Simulation summary

compound; method; remark; result
gas-phase reaction GeMe3(OMe) → GeMe3 + OMe; PBE0-D3(BJ); not checked against measurements; "bond dissociation enthalpy at 298 K 368.6 kJ/mol; reaction entropy at 298 K and 1 bar 165 J/(mol K)"
gas-phase reaction GeEt4 → GeEt3 + Et; CCSD(T)//PBE0-D3(BJ); -; bond dissociation enthalpy at 298 K 325.2 kJ/mol
the gas-phase reaction Co(CO)3 → Co(CO)2 + CO; CCSD(T)//PBE0-D3(BJ); -; bond dissociation enthalpy at 298 K 121.5 kJ/mol
the gas-phase reaction SnMe3(NH2) → SnMe2(NH2) + Me; ωB97M(2)//PBE0-D3(BJ); -; bond dissociation enthalpy at 298 K 287.6 kJ/mol
gas-phase reaction In(NH2)3 → In(NH2)2 + NH2; ωB97M-V//PBE0-D3(BJ); not checked against measurements; "bond dissociation enthalpy at 298 K 302.3 kJ/mol; Gibbs energy of reaction at 298 K and 1 bar 253 kJ/mol; Gibbs energy of reaction at 500 K and 1 bar 220 kJ/mol; Gibbs energy of reaction at 700 K and 1 bar 187 kJ/mol"
gas-phase reaction InF3(NH3) → InF3 + NH3; CCSD(T)//PBE0-D3(BJ); -; bond dissociation enthalpy at 298 K 139.3 kJ/mol
gas-phase reaction BMe3(SMe2) → BMe3 + Me2S; ωB97M-V//PBE0-D3(BJ); this method missed its lab check; "bond dissociation enthalpy at 298 K 30.3 kJ/mol; Gibbs energy of reaction at 298 K and 1 bar -24 kJ/mol; Gibbs energy of reaction at 500 K and 1 bar -58 kJ/mol; Gibbs energy of reaction at 700 K and 1 bar -91 kJ/mol"
gas-phase reaction WF3(OH)3 → WF2(OH)3 + F; ωB97M(2)//PBE0-D3(BJ); -; bond dissociation enthalpy at 298 K 454.2 kJ/mol
the gas-phase reaction HfCl3(NCO) → HfCl3 + NCO; ωB97M-V//PBE0-D3(BJ); not checked against measurements; "bond dissociation enthalpy at 298 K 514.8 kJ/mol; Gibbs energy of reaction at 298 K and 1 bar 466 kJ/mol; Gibbs energy of reaction at 500 K and 1 bar 431 kJ/mol; Gibbs energy of reaction at 700 K and 1 bar 397 kJ/mol"
gas-phase reaction SiH → Si + H; ωB97M(2)//PBE0-D3(BJ); -; bond dissociation enthalpy at 298 K 296.6 kJ/mol
the gas-phase reaction SnMe3(NMe2) → SnMe2(NMe2) + Me; CCSD(T)//PBE0-D3(BJ); -; bond dissociation enthalpy at 298 K 278.2 kJ/mol
gas-phase reaction ZrMe(OMe)3 → Zr(OMe)3 + Me; CCSD(T)//PBE0-D3(BJ); not checked against measurements; bond dissociation enthalpy at 298 K 296.0 kJ/mol
gas-phase reaction AsMe2(iBu) → AsMe2 + iBu; ωB97M(2)//PBE0-D3(BJ); -; bond dissociation enthalpy at 298 K 272.2 kJ/mol
gas-phase reaction Ge(GeH3)Cl3 → GeCl3 + GeH3; PBE0-D3(BJ); -; "bond dissociation enthalpy at 298 K 273.0 kJ/mol; reaction entropy at 298 K and 1 bar 166 J/(mol K)"
gas-phase reaction PHCl2 → PCl2 + H; r2SCAN-D4//PBE0-D3(BJ); -; bond dissociation enthalpy at 298 K 287.1 kJ/mol
the gas-phase reaction AlCl2Br → AlCl2 + Br; ωB97M(2)//PBE0-D3(BJ); not checked against measurements; bond dissociation enthalpy at 298 K 412.4 kJ/mol